Calculated properties

With PBEsol+DMFT at 600 K with J = 0.2 eV, paramagnetic, we obtain for Na3CrO4 in I-42m (j: 0.2, double counting: following, kelvin: 600) an Eg (DMFT, paramagnetic) of 0.0 eV, a largest long-lived local moment along one axis in paramagnetic DMFT of 0.8 Bohr magnetons and a highest DMFT-calculated instantaneous local moment along the quantization axis of 1.62 Bohr magnetons.